{"compound": "In2Hf2O7", "space_group": "C2/m", "system": "(010) facet, 13.5 Å thin film", "method": "DFT (PBE)", "ionization potential (IP) [eV]": 7.0}
{"compound": "zinc-blende aluminium arsenide", "system": "(110) facet, 10.1 Å thin film", "method": "DFT (r2SCAN)", "mean nearest-neighbor separation [Å]": 2.437, "extent of the slab's atomic coordinates along the surface normal [Å]": 8.443, "minimum interatomic distance [Å]": 2.415}
{"compound": "MnSb2F12", "space_group": "P-1", "system": "2D slab, 2-layer-thick film", "method": "rVV10", "electron band mass [mₑ]": 0.77}
{"compound": "1T-hafnium(IV) selenide", "system": "2D slab, 4-layer-thick film", "method": "PET-OMat-S+D3(BJ) (machine-learned potential)", "cleavage energy E_cl [J m⁻²]": 0.4}
{"compound": "Ga5AlP6", "space_group": "P3m1", "system": "Sn replacing Ga (site 1 of 5), 20% Sn-doped", "method": "DFT (PBE)", "a-axis lattice constant [Å]": 3.911, "unit-cell parameter c [Å]": 20.05, "doped-site bond distance d_avg, averaged over the 4 nearest neighbours [Å]": 2.657, "change in cell volume per atom [%]": 6.145}
{"compound": "CuPt-ordered InGaAs2", "space_group": "R3m", "system": "(11-20) facet, 8.3 Å thin film", "method": "PBE+D3(BJ)", "EA [eV]": 3.9}
{"compound": "TiIn3O6", "space_group": "R3", "method": "hybrid DFT (HSE06)", "theoretical bandgap energy [eV]": 0.0}
{"compound": "KSrNbPO6", "space_group": "F-43m", "method": "DFT (r2SCAN)", "a-axis lattice constant [Å]": 7.578}
{"compound": "GeSe", "system": "Al substituting for Ge in a sheet, 25% Al", "method": "DFT (PBEsol)", "work function [eV]": 3.8}
{"compound": "zirconium(IV) oxide (ZrO2)", "system": "slab model of the (010) surface, t ≈ 8 Å, outermost Zr atoms replaced with Hf", "method": "HSE06@PBE", "ionization potential (IP) [eV]": 5.1}
{"compound": "PbBrI", "space_group": "R3m", "system": "2D slab, 1L", "method": "vdW-DF-cx", "remark": "doubtful", "ionization potential (IP) [eV]": 6.9}
{"compound": "GaB2As3", "space_group": "Cmc21", "system": "(110) surface, 16.1 Å film", "method": "HSEsol", "ionization potential (IP) [eV]": 5.2}